Q: What does HSE06 hybrid DFT give for O_i near the amorphous SiO2/amorphous InGaZnO4 interface, model 2 (at a depth of 4.0 Å in amorphous InGaZnO4 from interface 2, first shell of 2 In + 1 Zn for defect charge +2 and 2 In + 1 Zn for -2) (remark: one site in one model; a metastable level; the glass itself may hold the carrier; the defect moves or rebonds away from this site; not converged with the cell's size; its depth differs with its charge; this method missed its lab check)?
A: The (0/-1) charge transition level above the VBM of amorphous InGaZnO4 is 2.26 eV, the trap level (0/-1) below EC of a-InGaZnO4 is 0.36 eV, the (0/-1) charge transition level above the VBM of amorphous SiO2 is 3.00 eV and the trap level (0/-1) below EC of a-SiO2 is 4.47 eV.

Task: estimate the HSE06 hybrid DFT result for interstitial O near the interface of amorphous HfO2 on amorphous InGaZnO4 (1.1 Å into the amorphous InGaZnO4 from interface 1, bonded to 1 Hf + 1 O + 1 Zn at charge +2, bonded to 2 In + 1 Zn at charge -2) (remark: one site in one model; the glass itself may hold the carrier; includes a wider rearrangement of the stack; the defect moves or rebonds away from this site; not converged with the cell's size; this method missed its lab check).
Answer: (-1/-2) charge transition level above the VBM of amorphous InGaZnO4 1.77 eV, trap level (-1/-2) below EC of a-InGaZnO4 0.86 eV, (-1/-2) charge transition level above the VBM of amorphous HfO2 1.51 eV and trap level (-1/-2) below EC of a-HfO2 4.05 eV

Q: What does HISS give for zinc on the aluminum site near the interface of a-Al2O3 on a-InGaZnO4 (1.3 Å from interface 2 in a-Al2O3, coordinated by 4 O) (remark: one site in one model; the same calculation in HSE06 missed its lab check)?
A: The (0/-1) charge transition level above the VBM of amorphous InGaZnO4 is 1.52 eV.